First-principles data

Compound & Symmetry & Case & Theory & Remark & Result \\
\hline
VSi2 & P6222 & interstitial C, most stable site, C next to 4 Si and 4 V, C taken from CH4 with release of H2 & r²SCAN & not checked against measurements & solution energy (without zero-point energy) 4.08 eV; solution energy (with zero-point energy) 3.52 eV \\
Ta$_{4}$N$_{5}$ & I4/m, no. 87 & Na at the Ta position, chemical potentials bounded by the elemental phases or spontaneous vacancy formation, competing compounds not considered & optB86b-vdW on r2SCAN geometries & not checked against measurements & solution energy (Ta-rich, Na from bulk Na) 2.01 eV; solution energy (N-rich, Na from bulk Na) -0.55 eV \\
Ir dissolved interstitially in a-Si:H with 10% H & - & charge state q = +1, electron chemical potential at midgap, average over the cells' most stable sites & r2SCAN+rVV10 on r2SCAN geometries & not checked against measurements; a learned potential made the glass; the glass settled further in some cells & solution energy (against bulk Ir) -0.82 eV; solution energy (against a free Ir atom) -8.39 eV \\
NiSi2 & Fm-3m & Ta on Ni's site & optB86b-vdW on r2SCAN geometries & not checked against measurements & solution energy (against bulk Ta and bulk Ni) 2.73 eV \\
Ta$_{2}$N & P$\bar{3}$1m, no. 162 & interstitial B atom, most stable site, B taken from α-rhombohedral B & r2SCAN+rVV10 on rescaled r2SCAN geometries & not checked against measurements; the lowest interstitial has a host atom off its site, which may take a high barrier to reach; in the undisturbed crystal it would dissolve less, bind to vacancies more strongly and perhaps move faster & solution energy (without zero-point energy) 0.10 eV \\
ZrSi$_{2}$ & Cmcm, no. 63 & V_Si–P complex, minimum-energy V_Si site, P neighbors: 2 Si + 6 Zr, incl. E$_{f}$(V_Si), μ_P from PH$_{3}$ consumed and H$_{2}$ formed, μ_Si from elemental Si & r2SCAN+rVV10 on rescaled r2SCAN geometries & not checked against measurements & solution energy (without zero-point energy) -0.24 eV; solution energy (with zero-point energy from r2SCAN) -0.43 eV \\
RuTi & Pm$\bar{3}$m, no. 221 & Ca at the Ru position, chemical potentials bounded by the elemental phases or spontaneous vacancy formation, competing compounds not considered & optB86b-vdW on r2SCAN geometries & not checked against measurements; may not be converged with the cell's size & solution energy (Ru-rich, Ca from bulk Ca) 4.41 eV; solution energy (Ti-rich, Ca from bulk Ca) 2.88 eV \\
TiAl3 & I4/mmm & V on Ti's site & RPBE on r2SCAN geometries & not checked against measurements & solution energy (against bulk V and bulk Ti) 0.47 eV \\
TaN & P$\bar{6}$2m, no. 189 & Os at the Ta position, most stable of the symmetry-inequivalent sites, chemical-potential limits from the pure elements or the onset of spontaneous vacancies, other compounds neglected & r²SCAN & not checked against measurements; may not be converged with the cell's size & solution energy (Ta-rich, Os from bulk Os) 4.14 eV; solution energy (N-rich, Os from bulk Os) 1.44 eV \\
IrSi & Pnma, no. 62 & Hf at the Si position & r²SCAN & not checked against measurements & solution energy (against bulk Hf and bulk Si) 0.60 eV \\
a-Na$_{2}$Si$_{2}$O$_{5}$ & - & one H2O molecule, site of lowest insertion energy in one supercell, nearest atom of the unperturbed glass 0.79 Å from its center, tightest contact H–O 1.51 Å & PBE0-D3(BJ) on r2SCAN+rVV10 geometries & not checked against measurements; a learned potential made the glass; bonds of the glass change; for the intact gas, which may also react with the glass & solution energy (from the free gas, negative if bound) -1.08 eV \\
Sn atom dissolved interstitially in amorphous Zr$_{2}$Al$_{2}$O$_{7}$ & - & charge state q = +4, electron chemical potential at midgap, average over the cells' most stable sites & PBEsol on r2SCAN geometries & not checked against measurements; a learned potential made the glass & solution energy (against bulk Sn) 1.39 eV; solution energy (against a free Sn atom) -2.18 eV \\
RuSi & Pm$\bar{3}$m, no. 221 & vanadium at the Ru position, chemical potentials bounded by the elemental phases or spontaneous vacancy formation, competing compounds not considered & r²SCAN & not checked against measurements; the lone guest isn't fully relaxed & solution energy (Ru-rich, V from bulk V) 0.00 eV; solution energy (Si-rich, V from bulk V) -0.28 eV \\
single Rh interstitial in borosilicate glass containing four B per 15 Si atoms & - & charge state q = +1, electron chemical potential at midgap, average over the cells' most stable sites & r2SCAN+rVV10 on r2SCAN geometries & not checked against measurements; the glass is a bond-switching model & solution energy (against bulk Rh) 3.82 eV; solution energy (against a free Rh atom) -1.96 eV \\
Ag atom dissolved interstitially in amorphous Ir$_{45}$Ta$_{55}$ & - & geometry-optimized from the largest cavities, site average & r²SCAN & not checked against measurements; a learned potential made the glass & solution energy (against bulk Ag) 1.27 eV \\
ScAl & Pm$\bar{3}$m, no. 221 & Ru at the Sc position, chemical potentials bounded by the elemental phases or spontaneous vacancy formation, competing compounds not considered & optB86b-vdW on r2SCAN geometries & not checked against measurements; may not be converged with the cell's size & solution energy (Sc-rich, Ru from bulk Ru) 0.59 eV; solution energy (Al-rich, Ru from bulk Ru) -0.36 eV \\
RuAl & Pm-3m & Cr on Ru's site & RPBE on r2SCAN geometries & not checked against measurements & solution energy (against bulk Cr and bulk Ru) 0.83 eV \\
Pd2Si & P-62m & interstitial Re & RPBE on r2SCAN geometries & not checked against measurements; it pushes an atom of Pd off its site & solution energy (against bulk Re) 2.26 eV \\
CoSi$_{2}$ & Fm$\bar{3}$m, no. 225 & Ga at the Si position & PBEsol on r2SCAN geometries & not checked against measurements & solution energy (against bulk Ga and bulk Si) 0.84 eV \\
hydrogenated a-Si containing 10 atomic percent hydrogen (represented by H$_{12}$Si$_{108}$) & - & one Xe atom, site of lowest insertion energy in one supercell, nearest atom of the unperturbed glass 2.55 Å from its center, tightest contact Xe–H 2.72 Å & PBE0-D3(BJ) on r2SCAN+rVV10 geometries & not checked against measurements; a learned potential made the glass & solution energy (from the free gas, negative if bound) -0.37 eV \\
TiSi$_{2}$ & Cmcm, no. 63 & Nb at the Ti position & RPBE on r2SCAN geometries & not checked against measurements & solution energy (against bulk Nb and bulk Ti) 0.36 eV \\
Mo$_{3}$Al & Pm$\bar{3}$n, no. 223 & interstitial P atom, most favorable site, P coordination: 3 Mo + 2 Al, host Mo off-lattice, referenced to PH$_{3}$ with H$_{2}$ as product & PBEsol on rescaled r2SCAN geometries & not checked against measurements & solution energy (without zero-point energy) 4.12 eV; solution energy (with zero-point energy from r2SCAN) 3.97 eV \\
TiN & Fm$\bar{3}$m, no. 225 & Cd at the N position & r²SCAN & not checked against measurements & solution energy (against bulk Cd and N2) 10.69 eV \\
ZrN & Fm$\bar{3}$m, no. 225 & Os at the N position, chemical potentials bounded by the elemental phases or spontaneous vacancy formation, competing compounds not considered & PBEsol on r2SCAN geometries & not checked against measurements & solution energy (Zr-rich, Os from bulk Os) 4.99 eV; solution energy (N-rich, Os from bulk Os) 7.97 eV \\